Simulation summary

| compound | system | functional | remark | dissociation energy at 0 K [eV] |
|---|---|---|---|---|
| gas-phase dissociation Mo(O)Me⁻ → MoO⁻ + CH3 | - | ωB97M-V//ωB97X-D3(BJ) | not checked against measurements; a ground state's spin is unsure | 2.78 |
| gas-phase dissociation InMe2(OSiMe3)⁺ → InMe2 + OSiMe3⁺ (rearranged) | - | ωB97M-V//ωB97X-D3(BJ) | not checked against measurements | 1.63 |
| gas-phase dissociation SbCl2(NMe2)⁺ → SbCl2 + NMe2⁺ | - | ωB97M-V//ωB97X-D3(BJ) | not checked against measurements; a ground state's spin is unsure; the ion is taken intact, though it has a lower isomer | 3.06 |
| gas-phase dissociation i-Si4H10⁻ → SiH(SiH3)2 + SiH3⁻ | - | ωB97M-V//ωB97X-D3(BJ) | not checked against measurements | 1.78 |
| the gas-phase dissociation TiHF⁻ → TiH⁻ + F | - | ωB97M-V//ωB97X-D3(BJ) | not checked against measurements; a ground state's spin is unsure; spin-contaminated | 6.33 |
| CH₂CN⁺ → CN⁺ + CH₂ (gas phase) | parent molecule: cyanomethyl radical | ωB97M-V//ωB97X-D3(BJ) | not checked against measurements | 9.81 |
| the gas-phase dissociation ZnMe2(OMe2)⁺ → ZnMe2 + Me2O⁺ | - | ωB97M-V//ωB97X-D3(BJ) | not checked against measurements | 2.02 |
| gas-phase elimination of atomic fluorine from GeF(NH₂)₃⁺ yielding Ge(NH₂)₃⁺ | - | ωB97M-V//ωB97X-D3(BJ) | not checked against measurements | 2.45 |
| SiH₂ClBr⁻(g) → SiHClBr⁻(g) + H(g) | - | ωB97M-V//ωB97X-D3(BJ) | not checked against measurements | 1.79 |
| gas-phase bond cleavage in Ge(SiCl₃)Cl₃⁻ yielding Ge(SiCl₃)Cl₂ + Cl⁻ | - | ωB97M-V//ωB97X-D3(BJ) | not checked against measurements | 2.09 |
| loss of NH₂⁺ from gaseous TaF₄(NH₂)⁺ to leave neutral TaF₄ | - | ωB97M-V//ωB97X-D3(BJ) | not checked against measurements | 5.29 |
| gas-phase dissociation Ta(NEt)Br3⁺ → Ta(NEt)Br2 + Br⁺ | - | ωB97M-V//ωB97X-D3(BJ) | not checked against measurements | 6.74 |
| gas-phase dissociation InH(NMe2)⁻ → InH⁻ + NMe2 | - | ωB97M-V//ωB97X-D3(BJ) | not checked against measurements | 2.46 |
| gas-phase elimination of atomic fluorine from SbF₅⁺ yielding SbF₄⁺ | - | ωB97M-V//ωB97X-D3(BJ) | not checked against measurements | 0.27 |
| gas-phase dissociation AlMe3(CO)⁻ → AlMe3⁻ + CO | - | ωB97M-V//ωB97X-D3(BJ) | not checked against measurements | 0.96 |
| the gas-phase dissociation TiCp2Me⁻ → TiCpMe⁻ + Cp | - | ωB97M-V//ωB97X-D3(BJ) | not checked against measurements; a ground state's spin is unsure | 4.14 |
| gas-phase dissociation AlH3(PMe3)⁻ (in loosely held pieces) → AlH2(PMe3)⁻ + H | - | ωB97M-V//ωB97X-D3(BJ) | not checked against measurements; the ion is at best metastable; a dipole-bound anion wouldn't show in this basis | 2.52 |
| gas-phase dissociation HfCpH2⁺ → HfH2 + Cp⁺ | - | ωB97M-V//ωB97X-D3(BJ) | not checked against measurements; spin-contaminated | 6.75 |
| gas-phase dissociation GeH(OMe)3⁻ → GeH(OMe)2 + OCH3⁻ | - | ωB97M-V//ωB97X-D3(BJ) | not checked against measurements; the ion is at best metastable | 2.10 |
| the gas-phase dissociation SbOBr⁺ → SbBr + O⁺ | - | ωB97M-V//ωB97X-D3(BJ) | not checked against measurements | 8.35 |
| the gas-phase dissociation TaF2(NH2)⁻ → TaF(NH2) + F⁻ | - | ωB97M-V//ωB97X-D3(BJ) | not checked against measurements; a ground state's spin is unsure | 3.71 |
| gas-phase dissociation Rh(allyl)3⁻ (rearranged) → Rh(allyl)2⁻ + allyl | - | ωB97M-V//ωB97X-D3(BJ) | not checked against measurements | 0.65 |
| gas-phase dissociation Y(MeCp)2⁺ → Y(MeCp)⁺ + MeCp | - | ωB97M-V//ωB97X-D3(BJ) | not checked against measurements | 4.95 |
| gas-phase dissociation SnMe3(SiH3)⁺ → SnMe3 + SiH3⁺ | - | ωB97M-V//ωB97X-D3(BJ) | not checked against measurements | 2.50 |
| gas-phase dissociation Ta(NtBu)(OH)2⁻ → Ta(OH)2 + NtBu⁻ | - | ωB97M-V//ωB97X-D3(BJ) | not checked against measurements; a ground state's spin is unsure | 6.17 |
| the gas-phase dissociation AlCl2(OtBu)⁺ → AlCl2 + OtBu⁺ (rearranged) | - | ωB97M-V//ωB97X-D3(BJ) | not checked against measurements | 1.17 |
| the gas-phase dissociation SiH2(nPr)⁺ → SiH2 + nPr⁺ (rearranged) | - | ωB97M-V//ωB97X-D3(BJ) | not checked against measurements | 2.80 |
| gas-phase dissociation InMe2(CF3)⁺ → InMe(CF3) + CH3⁺ | - | ωB97M-V//ωB97X-D3(BJ) | not checked against measurements | 3.96 |
| the gas-phase dissociation TeH(OMe)⁻ → TeH + OCH3⁻ | - | ωB97M-V//ωB97X-D3(BJ) | not checked against measurements | 1.19 |
| the gas-phase dissociation IrF2Cl2⁻ → IrFCl2 + F⁻ | - | ωB97M-V//ωB97X-D3(BJ) | not checked against measurements | 4.56 |
| the gas-phase dissociation RuOF4⁻ → RuF4⁻ + O | - | ωB97M-V//ωB97X-D3(BJ) | not checked against measurements; unsure, as CCSD(T) disagrees; a ground state's spin is unsure | 3.15 |
| gas-phase dissociation WO2(OMe)2⁻ → WO2(OMe)⁻ + OCH3 | - | ωB97M-V//ωB97X-D3(BJ) | not checked against measurements | 3.39 |